Calculated properties

compound	space group	theory	result
triclinic AsTe	P-1	r2SCAN+rVV10	imaginary dielectric function ε2 (interband only) at 3 eV 17; imaginary dielectric function ε2 (interband only) at 5 eV 8.7
tetragonal YNi2Sn3	I4/mmm	DFT-r2SCAN	imaginary dielectric function ε2 (interband only) at 3 eV 15; imaginary dielectric function ε2 (interband only) at 5 eV 8.5
orthorhombic BaAuGa2	Cmcm	DFT-r2SCAN	imaginary dielectric function ε2 (interband only) at 3 eV 12; imaginary dielectric function ε2 (interband only) at 5 eV 4.7
LaInGa2	P4/mmm	DFT-r2SCAN	imaginary dielectric function ε2 (interband only) at 0.5 eV 61; imaginary dielectric function ε2 (interband only) at 0.75 eV 31; imaginary dielectric function ε2 (interband only) at 1 eV 49; imaginary dielectric function ε2 (interband only) at 1.25 eV 40; imaginary dielectric function ε2 (interband only) at 1.5 eV 38; imaginary dielectric function ε2 (interband only) at 2 eV 23
tetragonal SrMgRh	I4/mmm	DFT-r2SCAN	imaginary dielectric function ε2 (interband only) at 0.5 eV 67; imaginary dielectric function ε2 (interband only) at 0.75 eV 41; imaginary dielectric function ε2 (interband only) at 1 eV 28; imaginary dielectric function ε2 (interband only) at 1.25 eV 20; imaginary dielectric function ε2 (interband only) at 1.5 eV 16; imaginary dielectric function ε2 (interband only) at 2 eV 12
MgCo2IrC	P4/mmm	DFT-r2SCAN	imaginary dielectric function ε2 (interband only) at 3 eV 11; imaginary dielectric function ε2 (interband only) at 5 eV 8.1
tetragonal Zr6CoPd	I4/mmm	DFT-r2SCAN	imaginary dielectric function ε2 (interband only) at 0.5 eV 91; imaginary dielectric function ε2 (interband only) at 0.75 eV 67; imaginary dielectric function ε2 (interband only) at 1 eV 44; imaginary dielectric function ε2 (interband only) at 1.25 eV 37; imaginary dielectric function ε2 (interband only) at 1.5 eV 36; imaginary dielectric function ε2 (interband only) at 2 eV 22
tetragonal Sr2In7Si	P-4m2	DFT-r2SCAN	imaginary dielectric function ε2 (interband only) at 0.5 eV 39; imaginary dielectric function ε2 (interband only) at 0.75 eV 36; imaginary dielectric function ε2 (interband only) at 1 eV 31; imaginary dielectric function ε2 (interband only) at 1.25 eV 20; imaginary dielectric function ε2 (interband only) at 1.5 eV 27; imaginary dielectric function ε2 (interband only) at 2 eV 23
orthorhombic La3Pd4Al4	Immm	DFT-r2SCAN	imaginary dielectric function ε2 (interband only) at 3 eV 12; imaginary dielectric function ε2 (interband only) at 5 eV 6.6
CaY4Se5	I4/m	DFT-r2SCAN	imaginary dielectric function ε2 (interband only) at 3 eV 0.99; imaginary dielectric function ε2 (interband only) at 5 eV 6.7
Eu5Cd2Sb5F	Cmcm	r2SCAN+rVV10	imaginary dielectric function ε2 (interband only) at 0.5 eV 8.6; imaginary dielectric function ε2 (interband only) at 0.75 eV 6.9; imaginary dielectric function ε2 (interband only) at 1 eV 7.8; imaginary dielectric function ε2 (interband only) at 1.25 eV 7.6; imaginary dielectric function ε2 (interband only) at 1.5 eV 4.9; imaginary dielectric function ε2 (interband only) at 2 eV 5.6
LaPt2GaSi	P4/nmm	DFT-r2SCAN	imaginary dielectric function ε2 (interband only) at 0.5 eV 77; imaginary dielectric function ε2 (interband only) at 0.75 eV 55; imaginary dielectric function ε2 (interband only) at 1 eV 31; imaginary dielectric function ε2 (interband only) at 1.25 eV 20; imaginary dielectric function ε2 (interband only) at 1.5 eV 14; imaginary dielectric function ε2 (interband only) at 2 eV 12